r2SCAN run on diffusion of the pair of substitutional S and a vacancy on Ru sites along the coincidence interface of RuAl(110) with Ta-terminated WC-type TaN(0001), matched at 6:10 surface cells, rotated by 24.7°, TaN strained by 1.6% and -0.5% (remark: this method missed its lab check; an idealized interface; the defect's lowest form includes an antisite, and might come apart) finished: E_seg relative to the same defect in bulk RuAl (negative = bound) = -0.82 eV
r2SCAN run on diffusion of the pair of substitutional Cl and a vacancy on Ru sites along the Σ9 (221)[1-10] symmetric tilt grain boundary in CsCl-type RuAl (remark: not checked against measurements) finished: E_seg relative to the same defect in bulk RuAl (negative = bound) = -2.97 eV
r2SCAN run on diffusion of the pair of substitutional Cl and a vacancy on Ru sites along the coincidence interface of RuAl(110) with Ti-terminated TiN(111), coincidence-site match of 13:21 surface cells, θ = 11.3°, TiN strain 1.7%, -1.2% (remark: this method missed its lab check; an idealized interface) finished: E_seg relative to the same defect in bulk RuAl (negative = bound) = -2.10 eV